Pt in place of one Si atom in the top plane of the Si-terminated hexagonal MoSi2(10-11) surface
functional: rev-vdW-DF2
remark: this method missed its lab check on pure metals
substitution energy of Pt for Si relative to bulk Pt and bulk Si: 0.63 eV
seg. energy (ref. like site at depth 4.5 Å, negative favors this site): -0.62 eV